Calculated properties

When Cr in an interstitial position (Cr_i) in bixbyite indium oxide is calculated with DD-RSH-CAM, the ZPL energy for electron capture by the +4 charge state is 3.51 eV, the dFC (electron capture, initial charge state +4) is 1.69 eV, the avg. phonon energy (e⁻ capture at q = +4) is 68 meV, the lower bound on the Huang–Rhys factor S for electron capture in charge state +4 is 24.8, the classical barrier for nonradiative electron capture in the +4 charge state is 0.50 eV and the PL band maximum ħω_max for radiative capture of a CBM electron in charge state +4 is 1.83 eV.
When Nb on Zr's site in CaY2ZrO6 (R3) is calculated with r2SCAN with HSE06 band edges, the zero-phonon line energy E_ZPL for capture of a hole by the defect with charge 0 is 4.63 eV, the dFC (hole capture, initial charge state 0) is 1.12 eV, the average vibrational quantum for hole capture by a center of charge 0 is 71 meV, the lower limit on the Huang–Rhys factor for hole capture by a center of charge 0 is 15.9, the classical barrier ΔEb for non-radiative hole capture in the 0 charge state is 2.74 eV and the PL peak position for radiative hole capture by the 0 charge state is 3.51 eV.
When a missing Hf atom (v_Hf) in hafnium titanate (HfTiO4) (I41/a, tetragonal) is calculated with r2SCAN with HSE06 band edges, the ZPL energy for electron capture by the +1 charge state is 3.40 eV, the dFC (electron capture, initial charge state +1) is 1.24 eV, the PL band maximum ħω_max for radiative capture of a CBM electron in charge state +1 is 2.16 eV and the photoluminescence linewidth at 300 K for recombination of a conduction-band electron with the defect in charge state +1 is 0.76 eV.
When Cl incorporated on the O sublattice (Cl_O) in L-antimony(III) oxyfluoride is calculated with r2SCAN+rVV10 with HSE06 band edges (remark: further charges may be stable), the zero-phonon line energy E_ZPL for capture of a hole by the defect with charge -1 is 2.97 eV, the dFC (hole capture, initial charge state -1) is 0.94 eV, the average vibrational quantum for hole capture by a center of charge -1 is 37 meV, the PL peak position for radiative hole capture by the -1 charge state is 2.02 eV and the emission linewidth at 300 K for hole capture by the -1 charge state is 0.56 eV.
We ran r2SCAN with HSE06 band edges on Sc on La's site in La2ScAlO6 (P21/c) and found that its zero-phonon line energy E_ZPL for capture of a hole by the defect with charge -1 is 5.27 eV, its dFC (hole capture, initial charge state -1) is 1.14 eV, its average vibrational quantum for hole capture by a center of charge -1 is 50 meV, its PL peak position for radiative hole capture by the -1 charge state is 4.14 eV and its emission linewidth at 300 K for hole capture by the -1 charge state is 0.65 eV.
We ran r2SCAN with HSE06 band edges on a Bi antisite on the Ba site (Bi_Ba) in monoclinic TaBiBa2O6 (remark: further charges may be stable; The perfect crystal gains by a distortion that a defect or a carrier set off in another calculation, so it is probably unstable at 0 K, and these numbers are for the undistorted form) and found that its ZPL energy for electron capture by the -2 charge state is 1.81 eV, its dFC (electron capture, initial charge state -2) is 0.86 eV, its avg. phonon energy (e⁻ capture at q = -2) is 39 meV, its lower bound on the Huang–Rhys factor S for electron capture in charge state -2 is 21.9, its classical barrier for nonradiative electron capture in the -2 charge state is 0.26 eV and its PL band maximum ħω_max for radiative capture of a CBM electron in charge state -2 is 0.95 eV.
We ran r2SCAN with HSE06 band edges on Nb incorporated on the Hf sublattice (Nb_Hf) in Hf7Ca2O16 (R-3, rhombohedral) (on the 3a site, fractional coordinates 0, 0, 0) (remark: further charges may be stable) and found that its zero-phonon line energy E_ZPL for capture of a hole by the defect with charge 0 is 4.25 eV, its dFC (hole capture, initial charge state 0) is 1.10 eV, its average vibrational quantum for hole capture by a center of charge 0 is 73 meV, its lower limit on the Huang–Rhys factor for hole capture by a center of charge 0 is 14.9, its classical barrier ΔEb for non-radiative hole capture in the 0 charge state is 2.28 eV and its PL peak position for radiative hole capture by the 0 charge state is 3.16 eV.
We ran r2SCAN with HSE06 band edges on F incorporated on the O sublattice (F_O) in lithium niobite (LiNbO2) (P63/mmc, hexagonal) (remark: further charges may be stable) and found that its zero-phonon line energy E_ZPL for capture of a hole by the defect with charge 0 is 1.45 eV, its classical barrier ΔEb for non-radiative hole capture in the 0 charge state is 0.25 eV and its PL peak position for radiative hole capture by the 0 charge state is 0.81 eV.
We ran r2SCAN with HSE06 band edges on a vanadium antisite on the Y site in yttrium orthovanadate (YVO4) (Cmcm, orthorhombic) and found that its zero-phonon line energy E_ZPL for capture of a hole by the defect with charge 0 is 2.75 eV, its dFC (hole capture, initial charge state 0) is 0.83 eV, its average vibrational quantum for hole capture by a center of charge 0 is 89 meV, its PL peak position for radiative hole capture by the 0 charge state is 1.91 eV and its emission linewidth at 300 K for hole capture by the 0 charge state is 0.66 eV.
We ran r2SCAN with HSE06 band edges on a missing H atom (v_H) in K4B10O19H4 (C2/c, monoclinic) (8f lattice site located at 0.17, 0.09, 0.85) and found that its ZPL energy for electron capture by the 0 charge state is 4.99 eV.
We ran r2SCAN with HSE06 band edges on interstitial V in Sr2VN3 (C2/c) and found that its ZPL energy for electron capture by the +5 charge state is 1.40 eV, its dFC (electron capture, initial charge state +5) is 0.29 eV, its avg. phonon energy (e⁻ capture at q = +5) is 80 meV, its PL band maximum ħω_max for radiative capture of a CBM electron in charge state +5 is 1.10 eV and its photoluminescence linewidth at 300 K for recombination of a conduction-band electron with the defect in charge state +5 is 0.38 eV.
When a Sb antisite on the Na site (Sb_Na) in Ba4NaSb3O12 (Im-3m, cubic) is calculated with r2SCAN with HSE06 band edges (remark: further charges may be stable), the ZPL energy for electron capture by the +3 charge state is 1.85 eV, the dFC (electron capture, initial charge state +3) is 0.51 eV, the avg. phonon energy (e⁻ capture at q = +3) is 56 meV, the PL band maximum ħω_max for radiative capture of a CBM electron in charge state +3 is 1.35 eV and the photoluminescence linewidth at 300 K for recombination of a conduction-band electron with the defect in charge state +3 is 0.45 eV.